Simulation summary

BiNiTe (P3m1, #156) by SevenNet-l3i5 (machine-learned potential) -> incompressibility 42 GPa
Co3MnRu2 (Amm2, #38) by SevenNet-l3i5 (machine-learned potential) -> incompressibility 177 GPa
NPSr2Zn (P21/m, #11) by PET-OMAD-S (machine-learned potential) -> incompressibility 56 GPa
Hf4Mo3Nb4Ta (I4mm, #107) by PET-OMat-S (machine-learned potential) -> incompressibility 134 GPa
double perovskite GdNbO6Sr2 by MACE-MPA-0 (machine-learned potential) -> incompressibility 127 GPa
Co3Cu6Ti2Zr (Fmmm, #69) by r2SCAN -> incompressibility 176 GPa
Zr4CoNi (Cmme) by EAM (force field) -> incompressibility 126 GPa
Zr3In4 (P4/mbm) by PET-MAD-S 1.6 (machine-learned potential) -> incompressibility 82 GPa
Co4S5Se3 (R3, #146) by SevenNet-0 (machine-learned potential) -> incompressibility 108 GPa
Au2Cu3InSn6 (R-3, #148) by PBEsol -> incompressibility 79 GPa
SrCaPd2Ag2 (Imm2) by HSE06 -> incompressibility 67 GPa
Sc5SiSe4S (C2/m) by MACE-MPA-0 (machine-learned potential) -> incompressibility 63 GPa
Al4SnSiSe2 (I-4) by r2SCAN -> incompressibility 59 GPa
hafnium trisulphide (P21/m, #11) by rev-vdW-DF2 -> incompressibility 44 GPa
Zr4MoGe3 (I4/mcm) by r2SCAN -> incompressibility 148 GPa
AgAl2Ni3 (P4/mmm, #123) by PBEsol -> incompressibility 166 GPa